1. triclinic Bi2Sb2SeTe5 (P1), neutral point defect Te_Sb (next to 1 Se and 5 Te), 30-atom cell, chemical potentials of the pure elements: PET-OMat-S+D3(BJ) (machine-learned potential) E_f 0.8 eV